1. tetragonal Ba2As (No. 139), Pb dopant on an As site, 1 in 10: PBEsol substitution energy 1.32 eV